DFT results

amorphous In-Ga-Zn oxide (In:Ga:Zn = 4:1:1), In atom (bonded to 5 O and 1 H; to 6 O without the defect; 2.13 Å from the defect) at an O vacancy holding two H (charge 0; as two H on metals; the missing O was bonded to 2 In, 1 Ga and 1 Zn; nearest metals Ga at 2.0 Å, In at 2.4 Å, Zn at 2.4 Å, In at 2.5 Å and In at 3.2 Å) / HSE06 on r2SCAN geometries (remark: such values missed their lab check, which had only other elements; a learned potential made the glass) / ¹¹⁵In quadrupolar coupling constant C_Q 249 MHz
amorphous form of InGaZnO4, In atom (with a share of the trapped electrons; neighbours O at 2.09, 2.11, 2.18 and 2.39 Å; nearest metal In at 2.68 Å; 4.05 Å from the defect) at interstitial H (charge -1; as a hydroxyl; nearest metals Ga at 2.5 Å, Zn at 2.7 Å, In at 3.0 Å, In at 3.2 Å and Zn at 3.6 Å) / LAK on r2SCAN geometries (remark: such values missed their lab check, which had only other elements; a learned potential made the glass; metals trap two of the electrons, and in HSE06 such forms are almost never as stable as charge +1; includes a lasting rearrangement of the glass) / ¹¹⁵In quadrupolar coupling constant C_Q -306 MHz / asymmetry parameter η of the electric field gradient tensor 0.73
amorphous In2O3, In atom (bonded to 5 O; 3.73 Å from the defect) at an O vacancy holding two H (charge 0; as two H on metals; the missing O was bonded to 4 In; nearest metals In at 1.8 Å, In at 2.4 Å, In at 2.5 Å, In at 3.1 Å and In at 3.7 Å) / HSE06 on r2SCAN geometries (remark: such values missed their lab check, which had only other elements; a learned potential made the glass; the sign means little, as η is near 1) / ¹¹⁵In quadrupolar coupling constant C_Q 166 MHz
a-InGaO (In:Ga = 1:1), In atom (bonded to 5 O; 2.60 Å from the defect) at interstitial H (charge -1; as a hydroxyl; nearest metals Ga at 2.6 Å, In at 2.6 Å, In at 2.6 Å, In at 2.7 Å and In at 3.2 Å) / HSE06 on r2SCAN geometries (remark: such values missed their lab check, which had only other elements; a learned potential made the glass; it may ionize in a larger cell; metals trap two of the electrons, and in HSE06 such forms are almost never as stable as charge +1) / ¹¹⁵In quadrupolar coupling constant C_Q -237 MHz
amorphous In-Zn oxide (In:Zn = 1:3), In atom (bonded to 5 O; 3.28 Å from the defect) at an O vacancy holding one H (charge +1; as H on metal; the missing O was bonded to 3 In and 1 Zn; nearest metals Zn at 2.0 Å, In at 2.1 Å, In at 2.2 Å, In at 2.7 Å and Zn at 2.8 Å) / r²SCAN (remark: such values missed their lab check, which had only other elements; a learned potential made the glass) / ¹¹⁵In quadrupolar coupling constant C_Q 204 MHz / asymmetry parameter η of the electric field gradient tensor 0.82
a-InZnO (In:Zn = 2:1), In atom (with a share of the trapped electrons; neighbours O at 2.14, 2.26, 2.27 and 2.40 Å; nearest metal In at 2.94 Å; 3.17 Å from the defect) at interstitial H (charge -1; as a hydroxyl; nearest metals In at 2.6 Å, Zn at 2.7 Å, In at 2.7 Å, In at 2.7 Å and Zn at 2.8 Å) / LAK on r2SCAN geometries (remark: such values missed their lab check, which had only other elements; a learned potential made the glass; it may ionize in a larger cell; metals trap two of the electrons, and in HSE06 such forms are almost never as stable as charge +1) / ¹¹⁵In quadrupolar coupling constant C_Q -328 MHz / asymmetry parameter η of the electric field gradient tensor 0.19
a-In–Ga–Zn–O with cation ratio In:Ga:Zn = 1:3:2, In atom (bonded to 5 O and 1 H; to 5 O without the defect; 1.82 Å from the defect) at an O vacancy holding one H (charge -1; as H on metal; the missing O was bonded to 1 In and 2 Ga; nearest metals Ga at 1.5 Å, Ga at 1.7 Å, In at 2.7 Å, Zn at 3.1 Å and In at 3.5 Å) / HSE06 on r2SCAN geometries (remark: such values missed their lab check, which had only other elements; a learned potential made the glass; metals trap two of the electrons, and in HSE06 such forms are almost never as stable as charge +1) / ¹¹⁵In quadrupolar coupling constant C_Q -194 MHz
a-In–Ga–Zn–O with cation ratio In:Ga:Zn = 5:1:3, In atom (bonded to 6 O at 2.07 to 2.50 Å), undefected host, quenched structure no. 4 / HSE06 on r2SCAN geometries (remark: such values missed their lab check, which had only other elements; a learned potential made the glass) / ¹¹⁵In quadrupolar coupling constant C_Q -279 MHz
amorphous In-Ga-Zn oxide (In:Ga:Zn = 2:1:2), In atom (bonded to 6 O; 2.88 Å from the defect) at interstitial H (charge -1; as a hydroxyl; nearest metals Ga at 2.3 Å, In at 2.4 Å, In at 2.6 Å, Zn at 2.7 Å and In at 2.9 Å) / LAK on r2SCAN geometries (remark: such values missed their lab check, which had only other elements; a learned potential made the glass; metals trap two of the electrons, and in HSE06 such forms are almost never as stable as charge +1) / ¹¹⁵In quadrupolar coupling constant C_Q 152 MHz
a-In–Ga–Zn–O with cation ratio In:Ga:Zn = 3:1:1, In atom (bonded to 5 O; 3.31 Å from the defect) at an O vacancy (charge 0; the missing O was bonded to 2 In and 1 Zn; nearest metals In at 1.7 Å, Zn at 1.8 Å, In at 1.9 Å, In at 3.3 Å and Zn at 3.3 Å) / HSE06 on r2SCAN geometries (remark: such values missed their lab check, which had only other elements; a learned potential made the glass; it may ionize in a larger cell; includes a lasting rearrangement of the glass) / ¹¹⁵In quadrupolar coupling constant C_Q 93 MHz
a-In–Ga–Zn–O with cation ratio In:Ga:Zn = 3:1:2, In atom (bonded to 6 O; 3.45 Å from the defect) at interstitial H (charge -1; as a hydroxyl; nearest metals Zn at 2.3 Å, Zn at 2.5 Å, In at 2.6 Å, In at 2.6 Å and In at 2.9 Å) / LAK on r2SCAN geometries (remark: such values missed their lab check, which had only other elements; a learned potential made the glass; it may ionize in a larger cell; metals trap two of the electrons, and in HSE06 such forms are almost never as stable as charge +1) / ¹¹⁵In quadrupolar coupling constant C_Q -192 MHz
amorphous In-Ga-Zn oxide (In:Ga:Zn = 10:1:1), In atom (bonded to 5 O at 2.07 to 2.29 Å), defect-free, quenched sample 3 / LAK on r2SCAN geometries (remark: such values missed their lab check, which had only other elements; a learned potential made the glass) / ¹¹⁵In quadrupolar coupling constant C_Q 123 MHz
a-In–Ga–Zn–O with cation ratio In:Ga:Zn = 1:1:2, In atom (bonded to 5 O at 2.08 to 2.31 Å), undefected host, quenched structure no. 4 / LAK on r2SCAN geometries (remark: such values missed their lab check, which had only other elements; a learned potential made the glass) / ¹¹⁵In quadrupolar coupling constant C_Q 177 MHz
a-InZnO (In:Zn = 5:1), In atom (bonded to 6 O at 2.15 to 2.25 Å), undefected host, quenched structure no. 2 / LAK on r2SCAN geometries (remark: such values missed their lab check, which had only other elements; a learned potential made the glass) / ¹¹⁵In quadrupolar coupling constant C_Q 121 MHz
amorphous In-Ga oxide (In:Ga = 2:1), In atom (bonded to 5 O; to 4 O without the defect; 3.46 Å from the defect) at interstitial H (charge -1; as H on metal; nearest metals In at 1.9 Å, In at 2.0 Å, In at 2.4 Å, Ga at 2.7 Å and Ga at 3.2 Å) / r²SCAN (remark: such values missed their lab check, which had only other elements; a learned potential made the glass; usually not the lowest form at this charge) / ¹¹⁵In quadrupolar coupling constant C_Q -257 MHz / asymmetry parameter η of the electric field gradient tensor 0.31
a-In–Ga–Zn–O with cation ratio In:Ga:Zn = 2:1:1, In atom (bonded to 5 O; 2.36 Å from the defect) at an O vacancy (charge +2; the missing O was bonded to 1 In, 1 Ga and 2 Zn; nearest metals Zn at 1.9 Å, In at 2.4 Å, Zn at 2.8 Å, Ga at 2.8 Å and Ga at 3.6 Å) / HSE06 on r2SCAN geometries (remark: such values missed their lab check, which had only other elements; a learned potential made the glass; includes a lasting rearrangement of the glass; the sign means little, as η is near 1) / ¹¹⁵In quadrupolar coupling constant C_Q 266 MHz